When orthorhombic CsRbAu (Cmcm) (wavelength: 555, thickness: 200) is calculated with PBEsol, the reflectivity difference ΔR between polarisations at λ = 555 nm is 33 points.
We ran PBEsol on cubic CaTaN2 (Fd-3m) (wavelength: 555, thickness: 200) and found that its reflectivity difference ΔR between polarisations at λ = 555 nm is 0 points.